Computed values

α-PbO (space group P4/nmm), (001) surface, ending in Pb over 2 O / r2SCAN+rVV10 / surface energy per unit area 0.2 J m-2
BaRh2Si9 (space group C2/c), (021) surface, ending in Ba (out of BaRh) over Si, Rh (out of BaRh) and Si / DFT (r2SCAN) / surface energy per unit area 1.2 J m-2
fergusonite LaNbO4 (space group C2/c), (11-1) surface, ending in O over La / DFT (r2SCAN) / surface energy per unit area 1.0 J m-2
tetragonal YbNi₂Ge₂ (ytterbium nickel germanide) (space group I4/mmm), (1 0 3)-oriented surface, top layer Ni, then Ge / DFT (r2SCAN) / surface energy per unit area 1.2 J m-2
orthorhombic Ti₃GaN (titanium gallium nitride) (space group Cmcm), (1 3 0)-oriented surface, top layer Ga, then 3 Ti / DFT (r2SCAN) / surface energy per unit area 2.0 J m-2
Ca3Ga2Si3O12 (space group Ia-3d), (110) surface, ending in half a plane of Ga2O2 over O, 2 O, CaSi, 2 O, CaSi, 2 O, CaSi, 2 O, O, Ga2O2 and O / DFT (r2SCAN) / surface energy per unit area 1.7 J m-2
orthorhombic Rb₂ZnH₄ (rubidium zinc hydride) (space group Pnma), (0 1 0)-oriented surface, top layer H, then Rb₂ZnH₂ / DFT (r2SCAN) / surface energy per unit area 0.3 J m-2
rhombohedral Ta₄Nb₃ intermetallic (space group R3̄m), (101̄1)-oriented surface, top layer a half-occupied layer of Nb, then Nb and Ta / DFT (r2SCAN) / surface energy per unit area 2.6 J m-2
(0 1 0)-oriented wurtz-stannite Cu₂MgSe₄Si surface, top layer 2 Se, then 2 Cu / DFT (r2SCAN) / surface energy per unit area 0.2 J m-2
cubic BaLaRh₄ intermetallic (space group F4̄3m), (1 0 0)-oriented surface, top layer a half-occupied layer of La, then 2 Rh / DFT (r2SCAN) / surface energy per unit area 1.2 J m-2
(1 1 0)-oriented tetragonal AsSc₄Se₄ surface (space group I4/m), top layer a half-occupied layer of As, then Sc / DFT (r2SCAN) / surface energy per unit area 1.0 J m-2
orthorhombic WRu₃ intermetallic (space group Pmmn), (1 0 0)-oriented surface, top layer WRu₃, then WRu₃ / DFT (r2SCAN) / surface energy per unit area 2.6 J m-2